TASK predicts that an O vacancy near the SiO2/Si0.75Ge0.25(110) interface, with Si0.75Ge0.25 strained to Si (a-SiO2 side, 2.6 Å from interface 2, site with 2 Si nearest neighbors) (remark: one site in one model; one charge is only metastable; the carrier is trapped on other atoms nearby; its rebonding leaves an atom further out short of a bond; the same calculation in HSE06 missed its lab check) has a trap energy E_T − E_V for the +2/+1 transition, with respect to the Si0.75Ge0.25 valence band of -0.24 eV and a trap energy E_T − E_V for the +1/0 transition, with respect to the Si0.75Ge0.25 valence band of -1.65 eV.